Computed values

Al substituting for Si at the coincidence interface of C54 TiSi2(001) with two sheets of graphene (substituting for Si 1.7 Å from the interface plane, one solute atom per 0.59 nm², matched at 1:4 surface cells, rotated by 0.1°, graphene strained by -2.8% and -3.4%, with a the shortest axis and c the longest) was studied in r2SCAN+rVV10 (remark: not checked against measurements; an idealized interface, with no sites tried inside the graphene), where its impurity segregation energy with respect to a substitutional lattice site in bulk TiSi2 (negative if bound) equals -0.31 eV.

Within r²SCAN, manganese substituted for titanium at the (131) twin boundary in C54-structured TiSi2 (substituting for Ti 1.0 Å from the boundary plane, one solute atom per 0.73 nm², with a the shortest axis and c the longest) (remark: not checked against measurements) is found to have an impurity segregation energy with respect to a substitutional lattice site in bulk TiSi2 (negative if bound) of -0.30 eV.